TaAlO4 (Pc)
functional: MACE-MPA-0 (machine-learned potential)
remark: doubtful: it relaxed to a cell whose proportions differ from the given one's by over 8%
enthalpy of formation: -3.07 eV atom⁻¹

Co2Li (P6_3/mmc), spins ferromagnetic
functional: GGA-PBEsol
enthalpy of formation: 0.20 eV atom⁻¹